| compound | case | functional | remark | smallest principal component of the static permittivity tensor | middle eigenvalue of ε_static | highest principal value of the static permittivity tensor |
|---|---|---|---|---|---|---|
| Sr-site-substituted SrTiO₃ in the perovskite structure (3 Ba per 4 f.u.) | lowest arrangement found, (111) film at 0% biaxial strain, space group Pm, pseudocubic axes a ≤ b ≤ c, single domain at 0 K and fixed strain | LDA | the same calculation in r2SCAN+rVV10 missed its lab check; for one orientation of the dopants; the cell is polar, so this may be a frozen ferroelectric's response; omits the quantum motion that keeps real SrTiO3 non-polar | 77.0 | 148 | 184 |
| Ruddlesden-Popper Sr3Ti2O7 with 1 Hf for Ti in 2 formula units | stress-free, space group C2, the ideal Ruddlesden-Popper cell's axes a ≤ b, single domain at 0 K and fixed strain | r²SCAN+rVV10 with PBEsol's Born charges and ε∞ | this method missed its lab check; the cell is polar, so this may be a frozen ferroelectric's response | 26.4 | 164 | 165 |
| anatase TiO₂ supercell of 12 formula units with 2 Ti replaced by Bi and 1 O vacancy | most stable configuration found, cell and ions fully relaxed, P1 symmetry, ideal anatase axes (a ≤ b), single-domain response at fixed strain, T = 0 K | r²SCAN+rVV10 with PBEsol's Born charges and ε∞ | this method missed its lab check; the anatase cell is partly reconstructed | 21.1 | 29.0 | 32.9 |
| rutile TiO₂ supercell (8 formula units) containing 1 oxygen vacancy and 2 Y substituting for Ti | lowest-energy ordering found, stress-free Imm2 structure, ideal rutile setting with a ≤ b, clamped single-domain response at 0 K | PBEsol | the same calculation in r2SCAN+rVV10 missed its lab check; undoped rutile TiO2 comes out much too soft | 14.1 | 45.4 | 46.4 |
| Ti-site-substituted SrTiO₃ in the perovskite structure (1 Zr per 4 f.u.) | film orientation: (110), biaxial strain: 0%, space group: P1, axes: pseudocubic with a ≤ b, single domain, temperature: 0 K, fixed strain | LDA | the same calculation in r2SCAN+rVV10 missed its lab check; a very soft mode makes the permittivity uncertain normal to the film; for one orientation of the dopants; the cell is polar, so this may be a frozen ferroelectric's response; omits the quantum motion that keeps real SrTiO3 non-polar | 64.2 | 118 | 136 |
| anatase TiO2 with 2 La for Ti and 2 interstitial H in 8 formula units | lowest arrangement found, stress-free, space group P-1, the ideal anatase cell's axes a ≤ b, single domain at 0 K and fixed strain | r²SCAN+rVV10 with PBEsol's Born charges and ε∞ | this method missed its lab check; the anatase cell is partly reconstructed | 16.2 | 24.7 | 27.9 |
| rutile TiO2 | (101) film clamped to the lattice of RhO2, space group P21/c, the ideal rutile cell's axes, single domain at 0 K and fixed strain | r²SCAN+rVV10 with PBEsol's Born charges and ε∞ | this method missed its lab check; functionals disagree over twofold along one direction; undoped rutile TiO2 comes out much too soft | 156 | 198 | 318 |
| anatase polymorph of TiO₂ with 2 In and 1 W incorporated substitutionally at Ti sites for every 8 formula units | most stable configuration found, cell and ions fully relaxed, P1 symmetry, ideal anatase axes (a ≤ b), single-domain response at fixed strain, T = 0 K | r²SCAN+rVV10 with PBEsol's Born charges and ε∞ | this method missed its lab check; the cell is polar, so this may be a frozen ferroelectric's response | 18.5 | 43.8 | 88.2 |